Simulation summary

Nb2NiSi2 (space group Immm), V substituting for Nb, 12.5% V / DFT-PBEsol / mean density of states in a window of roughly ±0.4 eV centred on E_F 0.387 states/eV per atom
Co5 Ir2 Rh3 (space group P3m1, No. 156), Fe at the Co position (site 3 of 5), with 20% iron / DFT-HSE06 (remark: doubtful: the cell isn't fully relaxed) / mean density of states in a window of roughly ±0.4 eV centred on E_F 0.532 states/eV per atom / spin polarisation near the Fermi level -10.54 % / net spin magnetisation per cell 15.15 μ_B / largest on-site spin moment 3.312 μ_B
Mn2 Ni7 Pt2 (space group C2/m, No. 12) / DFT (LDA) / mean density of states in a window of roughly ±0.4 eV centred on E_F 1.390 states/eV per atom / spin polarisation near the Fermi level -14.20 % / largest on-site spin moment 3.168 μ_B
B2 Co1 N2 Ni1 Y2 (space group P-4m2, No. 115), neutral Y vacancy, periodic cell with 32 atoms / DFT-PBEsol / mean density of states in a window of roughly ±0.4 eV centred on E_F 0.234 states/eV per atom
Mn1 Ta1 Ti2 (space group P4/mmm, No. 123) / HSE03 / mean density of states in a window of roughly ±0.4 eV centred on E_F 0.659 states/eV per atom
Cu3 Pt1 (space group I4/mmm, No. 139), Pd at the Cu position (site 2 of 2), 1/24 substitution / DFT-HSE06 / mean density of states in a window of roughly ±0.4 eV centred on E_F 0.256 states/eV per atom
Ge1 Si5 W3 (space group Fmm2, No. 42), In at the Si position (next to 1 Ge, 4 Si and 5 W), 1/15 substitution / DFT-HSE06 / mean density of states in a window of roughly ±0.4 eV centred on E_F 0.165 states/eV per atom
Ca1 Si1 Zn1 (space group P6_3/mmc, No. 194), neutral Si vacancy, periodic cell with 54 atoms / DFT-r2SCAN / mean density of states in a window of roughly ±0.4 eV centred on E_F 0.303 states/eV per atom
Co1 Nb1 Te2 (space group Cmce, No. 64) / OFR2 / mean density of states in a window of roughly ±0.4 eV centred on E_F 0.863 states/eV per atom
Al1 C1 N1 Nb1 (space group P3m1, No. 156) / DFT-r2SCAN / mean density of states in a window of roughly ±0.4 eV centred on E_F 0.459 states/eV per atom
PtAl4Si (space group P4/mmm), neutral Pt vacancy, 24-atom cell / DFT-r2SCAN / mean density of states in a window of roughly ±0.4 eV centred on E_F 0.334 states/eV per atom
Hf6TiN7 (space group I4/mmm) / optB88-vdW / mean density of states in a window of roughly ±0.4 eV centred on E_F 0.342 states/eV per atom
Ca1 S2 Y1 (space group P6_3/mmc, No. 194) / r2SCAN+SOC / mean density of states in a window of roughly ±0.4 eV centred on E_F 0.338 states/eV per atom
V5BGe3 (space group P63/mcm), Ga substituting for B, 1 in 4 / DFT-HSE06 / mean density of states in a window of roughly ±0.4 eV centred on E_F 0.464 states/eV per atom
HfMn (space group Fd-3m), Ti substituting for Hf, 1 in 12 / DFT-PBEsol (remark: doubtful) / mean density of states in a window of roughly ±0.4 eV centred on E_F 1.213 states/eV per atom / spin polarisation near the Fermi level 0.47 % / net spin magnetisation per cell 0.164 μ_B
Pd5 Ti3 (space group P4/mmm, No. 123), Li at the Ti position (next to 9 Pd and 5 Ti), 1/12 substitution / DFT-HSE06 / mean density of states in a window of roughly ±0.4 eV centred on E_F 0.456 states/eV per atom
Sn5TeSe5 (space group P-1), As substituting for Se (site 1 of 3), 1 in 15 / DFT-HSE06 (remark: doubtful: the cells may differ in a second way, such as a distortion that only some of them made, so their differences needn't come from the stated change) / mean density of states in a window of roughly ±0.4 eV centred on E_F 0.191 states/eV per atom
B1 Hf4 In2 N1 (space group P-3m1, No. 164), Pb at the In position, 1/8 substitution / DFT-HSE06 / mean density of states in a window of roughly ±0.4 eV centred on E_F 0.292 states/eV per atom
Al3 Cu3 Pt4 (space group P3m1, No. 156), neutral Pt vacancy (next to 5 Al, 3 Cu and 3 Pt), periodic cell with 30 atoms / r2SCAN+SOC / mean density of states in a window of roughly ±0.4 eV centred on E_F 0.362 states/eV per atom
Al6 Cu6 Ti1 (space group C2/m, No. 12), neutral C at an interstitial site, periodic cell with 26 atoms / DFT-PBEsol / mean density of states in a window of roughly ±0.4 eV centred on E_F 0.314 states/eV per atom
Co3RuNi2Ga6 (space group I4mm) / DFT-r2SCAN / mean density of states in a window of roughly ±0.4 eV centred on E_F 0.373 states/eV per atom / spin polarisation near the Fermi level 13.72 % / largest on-site spin moment 0.687 μ_B
Ir1 Sn2 (space group Fm-3m, No. 225), Sc at the Ir position, 1/8 substitution / DFT-r2SCAN / mean density of states in a window of roughly ±0.4 eV centred on E_F 0.433 states/eV per atom
Ag7 Cu1 Rh6 (space group Amm2, No. 38) / DFT-r2SCAN / mean density of states in a window of roughly ±0.4 eV centred on E_F 0.806 states/eV per atom / spin polarisation near the Fermi level -18.20 % / largest on-site spin moment 0.752 μ_B / enthalpy of mixing ΔH_mix from the I4/mmm end members Rh3Cu4 and Rh3Ag4 16.26 meV per atom
Si3 Sn1 Ti6 Zr1 (space group R3m, No. 160) / OFR2 / mean density of states in a window of roughly ±0.4 eV centred on E_F 0.881 states/eV per atom / enthalpy of mixing ΔH_mix from the R-3m end members ZrTi6Sn4 and ZrTi6Si4 -6.629 meV per atom
Al2 Co9 V1 (space group P4/mmm, No. 123), neutral Al on the vanadium site, periodic cell with 48 atoms / DFT-r2SCAN (remark: doubtful) / mean density of states in a window of roughly ±0.4 eV centred on E_F 0.696 states/eV per atom / spin polarisation near the Fermi level -49.99 % / largest on-site spin moment 1.600 μ_B
SrRh6Sb3As (space group P-6m2), Ru substituting for Rh (11-fold site), 1 in 18 / DFT-HSE06 / mean density of states in a window of roughly ±0.4 eV centred on E_F 0.348 states/eV per atom
Hf1 Ni2 Si2 (space group I4/mmm, No. 139), Bi at the Ni position, with 5.56% bismuth / DFT-PBEsol / mean density of states in a window of roughly ±0.4 eV centred on E_F 0.472 states/eV per atom
Ir7 Ta1 (space group Fm-3m, No. 225), neutral Ta on the Ir site (next to 10 Ir and 2 Ta), periodic cell with 32 atoms / DFT-PBEsol / mean density of states in a window of roughly ±0.4 eV centred on E_F 0.742 states/eV per atom
B2 Ta3 (space group P4/mbm, No. 127), Zr at the Ta position (12-fold site), 1/24 substitution / DFT-r2SCAN (remark: doubtful: the average over energy may be far from the value at the Fermi level itself, and can even change the other way) / mean density of states in a window of roughly ±0.4 eV centred on E_F 0.291 states/eV per atom
P3 Pd1 (space group Im-3, No. 204) / DFT-r2SCAN / mean density of states in a window of roughly ±0.4 eV centred on E_F 0.383 states/eV per atom
Ba2Pt3 (space group C2/c), neutral Pt vacancy (site 2 of 2), 30-atom cell / DFT-HSE06 / mean density of states in a window of roughly ±0.4 eV centred on E_F 0.266 states/eV per atom
Al1 Ga4 Pd3 Y2 (space group P-4m2, No. 115), neutral Ga vacancy (site 1 of 3), periodic cell with 30 atoms / BLYP / mean density of states in a window of roughly ±0.4 eV centred on E_F 0.496 states/eV per atom